Calculated properties

r2SCAN with a full core hole predicts that an O atom (neighbours In at 2.13 Å (which has 6 O), In at 2.19 Å (6 O), In at 2.25 Å (6 O), In at 2.28 Å (6 O)) in glassy In2O3 (melt-quench model no. 7, without defects, 1 eV smearing, energy calibration from the experimental ZnO peak position) (remark: such values missed their lab check; a learned potential made the glass) has an O K-edge absorption onset at a cross section of 0.25 Mb of 531.43 eV, an O K-edge XAS intensity-weighted average energy (IWAE, 528–548 eV) of 538.12 eV, an energy of the 1st of 2 peaks in the oxygen K-edge X-ray absorption spectrum of 533.3 eV and an energy of the 2nd of 2 peaks in the O K-edge XANES of 537.9 eV. LAK with a full core hole on r2SCAN geometries predicts that an O atom (neighbours Ga at 1.97 Å (which has 4 O), Ga at 2.10 Å (5 O), In at 2.12 Å (6 O), In at 2.23 Å (7 O); 1.89 Å from the defect) at an O vacancy (charge +2; the missing O was bonded to 2 In and 1 Ga; nearest metals Ga at 2.0 Å, In at 2.3 Å, In at 2.5 Å, Ga at 2.7 Å and In at 3.0 Å) in amorphous In-Ga-O with In:Ga = 2:1 (spectrum broadened by 1 eV, photon energies calibrated using the experimental ZnO peak) (remark: such values missed their lab check; a learned potential made the glass) has an O K-edge absorption onset at a cross section of 0.25 Mb of 532.30 eV, an O K-edge XAS intensity-weighted average energy (IWAE, 528–548 eV) of 538.37 eV, an energy of the 1st of 2 peaks in the oxygen K-edge X-ray absorption spectrum of 534.2 eV and an energy of the 2nd of 2 peaks in the O K-edge XANES of 540.4 eV. LAK with a full core hole on r2SCAN geometries gives an O atom (neighbours Ga at 1.81 Å (which has 4 O), Ga at 1.93 Å (5 O), Zn at 1.97 Å (4 O); 2.85 Å from the defect) at an O vacancy (charge +2; the missing O was bonded to 2 Ga and 1 Zn; nearest metals Ga at 1.6 Å, Ga at 2.4 Å, Zn at 2.8 Å, Ga at 3.4 Å and Ga at 3.6 Å) in amorphous Ga-Zn-O with Ga:Zn = 5:1 (spectrum broadened by 1 eV, photon energies calibrated using the experimental ZnO peak) (remark: such values missed their lab check; a learned potential made the glass) an O K-edge absorption onset at a cross section of 0.25 Mb of 532.45 eV, an O K-edge XAS intensity-weighted average energy (IWAE, 528–548 eV) of 538.35 eV, an energy of the 1st of 2 peaks in the oxygen K-edge X-ray absorption spectrum of 534.5 eV and an energy of the 2nd of 2 peaks in the O K-edge XANES of 541.3 eV. LAK with a full core hole on r2SCAN geometries predicts that an O atom (neighbours Ga at 1.84 Å (which has 4 O), Zn at 1.91 Å (4 O), In at 2.00 Å (5 O)) in low-density a-InGaZnO4 (ρ = 4.75 g/cm³) (melt-quench model no. 7, without defects, 1 eV smearing, energy calibration from the experimental ZnO peak position) (remark: such values missed their lab check; a learned potential made the glass) has an O K-edge absorption onset at a cross section of 0.25 Mb of 531.72 eV, an O K-edge XAS intensity-weighted average energy (IWAE, 528–548 eV) of 538.56 eV, an energy of the 1st of 3 peaks in the oxygen K-edge X-ray absorption spectrum of 535.0 eV, an energy of the 2nd of 3 peaks in the O K-edge XANES of 536.5 eV and a position of the 3rd of 3 oxygen K-edge X-ray absorption peaks of 538.4 eV. r2SCAN with a full core hole gives an O atom (neighbours Ga at 1.87 Å (which has 4 O), Ga at 1.89 Å (4 O), Ga at 1.95 Å (5 O)) in amorphous Ga-Zn oxide (Ga:Zn = 2:1) (defect-free, quenched sample 4, 1 eV broadening, energy scale calibrated to ZnO's measured peak) (remark: such values missed their lab check; a learned potential made the glass) an O K-edge absorption onset at a cross section of 0.25 Mb of 532.84 eV, an O K-edge XAS intensity-weighted average energy (IWAE, 528–548 eV) of 538.60 eV, an energy of the 1st of 2 peaks in the oxygen K-edge X-ray absorption spectrum of 534.7 eV and an energy of the 2nd of 2 peaks in the O K-edge XANES of 537.5 eV. LAK with a full core hole on r2SCAN geometries gives an O atom (neighbours Zn at 1.95 Å (which has 4 O), In at 2.13 Å (5 O), In at 2.16 Å (5 O), In at 2.17 Å (6 O); 2.59 Å from the defect) at an O vacancy (charge 0; the missing O was bonded to 4 In; nearest metals In at 2.0 Å, In at 2.1 Å, In at 2.2 Å, In at 2.6 Å and Ga at 3.5 Å) in amorphous In-Ga-Zn-O (In:Ga:Zn = 3:1:2) (spectrum broadened by 1 eV, photon energies calibrated using the experimental ZnO peak) (remark: such values missed their lab check; a learned potential made the glass; includes a lasting rearrangement of the glass) an O K-edge absorption onset at a cross section of 0.25 Mb of 531.39 eV, an O K-edge XAS intensity-weighted average energy (IWAE, 528–548 eV) of 538.64 eV, an energy of the 1st of 4 peaks in the oxygen K-edge X-ray absorption spectrum of 533.0 eV, an energy of the 2nd of 4 peaks in the O K-edge XANES of 535.6 eV, a position of the 3rd of 4 oxygen K-edge X-ray absorption peaks of 538.2 eV and an oxygen K-edge absorption peak energy (4th of 4 peaks) of 542.0 eV. LAK with a full core hole on r2SCAN geometries gives the mean spectrum of 8 random O atoms in amorphous In-Ga-Zn-O (In:Ga:Zn = 1:3:6) (melt-quench model no. 7, without defects, 1 eV smearing, energy calibration from the experimental ZnO peak position) (remark: such values missed their lab check; a learned potential made the glass) an O K-edge absorption onset at a cross section of 0.25 Mb of 531.83 eV, an O K-edge XAS intensity-weighted average energy (IWAE, 528–548 eV) of 538.57 eV and an O K-edge absorption peak energy (single peak) of 535.1 eV. r2SCAN with a full core hole gives a random O atom in amorphous In-Ga-Zn-O (In:Ga:Zn = 1:1:2) (no defects) (remark: such values missed their lab check; a learned potential made the glass) an O K-edge absorption onset averaged over the 3 sites bonded to 1 In and 2 Zn (0.25 Mb threshold, 1 eV broadening, calibrated to the measured ZnO peak) of 531.48 eV, an O K-edge absorption onset averaged over the 9 sites bonded to 1 In and 3 Zn (0.25 Mb threshold, 1 eV broadening, calibrated to the measured ZnO peak) of 532.04 eV, a mean O K-edge NEXAFS onset of the 3 sites having 4 Zn as bonded neighbours (threshold of 0.25 Mb, spectra broadened by 1 eV and calibrated to the experimental peak of ZnO) of 532.23 eV, a center of gravity of the O K-edge absorption from 528 to 548 eV (mean of 64 sites, 1 eV broadening, energy scale calibrated to the measured ZnO peak) of 538.55 eV, a min E_centroid across 64 sites for O K-edge XAS (528–548 eV, 1 eV broadening, calibrated on the measured ZnO peak) of 537.99 eV and a center of gravity of the O K-edge absorption spectrum between 528 and 548 eV (broadened by 1 eV, calibrated against the measured peak of ZnO, highest of 64 sites) of 539.18 eV. LAK with a full core hole on r2SCAN geometries predicts that an O atom (neighbours Zn at 1.98 Å (which has 5 O), In at 2.05 Å (5 O), In at 2.14 Å (6 O), In at 2.21 Å (6 O)) in amorphous In-Ga-Zn oxide (In:Ga:Zn = 1:3:2) (defect-free, quenched sample 6, 1 eV broadening, energy scale calibrated to ZnO's measured peak) (remark: such values missed their lab check; a learned potential made the glass) has an O K-edge absorption onset at a cross section of 0.25 Mb of 532.06 eV, an O K-edge XAS intensity-weighted average energy (IWAE, 528–548 eV) of 538.61 eV, an energy of the 1st of 3 peaks in the oxygen K-edge X-ray absorption spectrum of 533.9 eV, an energy of the 2nd of 3 peaks in the O K-edge XANES of 537.7 eV and a position of the 3rd of 3 oxygen K-edge X-ray absorption peaks of 540.4 eV. LAK with a full core hole on r2SCAN geometries gives a hydroxyl's O at interstitial H (charge +1) in amorphous In-Ga-O with In:Ga = 3:1 (remark: such values missed their lab check; a learned potential made the glass; some sites aren't minima in HSE06; some sites include a lasting rearrangement of the glass) a photon energy at which the O K-edge absorption cross-section rises to 0.25 Mb (mean of 33 sites, 1 eV broadening, calibrated on the experimental ZnO peak) of 533.47 eV, a photon energy at which the O K-edge absorption cross-section rises to 0.25 Mb (lowest of 33 sites, 1 eV broadening, calibrated on the experimental ZnO peak) of 532.85 eV, a highest O K-edge XAS onset energy among 33 sites (at a cross section of 0.25 Mb, broadened by 1 eV, aligned to the experimental ZnO peak) of 534.25 eV, a spread (1 s.d.) of the X-ray absorption onset at the oxygen K edge among 33 sites of 0.36 eV, an O K-edge absorption onset averaged over the 9 sites bonded to 2 In and 1 Ga (0.25 Mb threshold, 1 eV broadening, calibrated to the measured ZnO peak) of 533.69 eV and a mean O K-edge NEXAFS onset of the 17 sites having 3 In as bonded neighbours (threshold of 0.25 Mb, spectra broadened by 1 eV and calibrated to the experimental peak of ZnO) of 533.33 eV. r2SCAN with half a core hole gives an O atom (neighbours In at 2.06 Å (which has 5 O), In at 2.17 Å (6 O), Zn at 2.17 Å (5 O), In at 2.18 Å (6 O)) in amorphous In-Ga-Zn-O (In:Ga:Zn = 4:2:3) (melt-quench model no. 6, without defects, 1 eV smearing, energy calibration from the experimental ZnO peak position) (remark: such values missed their lab check; a learned potential made the glass) an O K-edge absorption onset at a cross section of 0.25 Mb of 531.45 eV, an O K-edge XAS intensity-weighted average energy (IWAE, 528–548 eV) of 538.64 eV, an energy of the 1st of 3 peaks in the oxygen K-edge X-ray absorption spectrum of 533.8 eV, an energy of the 2nd of 3 peaks in the O K-edge XANES of 539.6 eV and a position of the 3rd of 3 oxygen K-edge X-ray absorption peaks of 541.7 eV. r2SCAN with a full core hole gives an O atom (of a hydroxyl; neighbours Ga at 1.96 Å (which has 5 O), In at 2.15 Å (6 O); H at 0.995 Å; 1.0 Å from the defect) at interstitial H (charge +1; as a hydroxyl; nearest metals Ga at 2.4 Å, Ga at 2.5 Å, In at 2.5 Å, Ga at 2.8 Å and Ga at 2.9 Å) in amorphous In-Ga oxide (In:Ga = 1:5) (1 eV broadening, energy scale calibrated to ZnO's measured peak) (remark: such values missed their lab check; a learned potential made the glass) an O K-edge absorption onset at a cross section of 0.25 Mb of 533.89 eV, an O K-edge XAS intensity-weighted average energy (IWAE, 528–548 eV) of 539.73 eV, an energy of the 1st of 4 peaks in the oxygen K-edge X-ray absorption spectrum of 535.2 eV, an energy of the 2nd of 4 peaks in the O K-edge XANES of 538.6 eV, a position of the 3rd of 4 oxygen K-edge X-ray absorption peaks of 540.5 eV and an oxygen K-edge absorption peak energy (4th of 4 peaks) of 543.7 eV.